Computed values

Formula & Space group & Case & Functional & E$_{surf}$ [J/m²] \\
\hline
Mg$_{2}$CdB$_{2}$ & R$\bar{3}$m & (0001) facet & r2SCAN+rVV10 & 1.0 \\
Ca$_{5}$Sb$_{2}$Te$_{2}$ & Cmce & (100) facet & r2SCAN+rVV10 & 0.6 \\